DFT results

At the ωB97M-V/SMD//B3LYP-D4 level, the first transition state in the aqueous cleavage of the Si-O bond of Si(OH)3-OSi(OH)3 (a cluster model of SiO2) by acid hydrolysis with H3O⁺ (no further explicit waters, etchant at 1 mol/L, associative path; at this point: Si-O forms) shows a Wiberg bond order between the central Si and the leaving O of 0.50, an IAO atomic charge at the Si centre of 1.98 e, a net atomic charge of the leaving O from IAO population analysis of -0.81 e and a Wiberg bond index of the forming Si–O bond of 0.05.
According to PBE0-D3(BJ)//ωB97X-D3(BJ), the gas-phase ion-pair formation e⁻ + Mg(thd)2 → Mg(thd)⁺ + thd⁻ + e⁻ (thd: 2,2,6,6-tetramethyl-3,5-heptanedionato) (remark: not checked against measurements) has an E_th (thermochemical, 0 K) of 8.54 eV.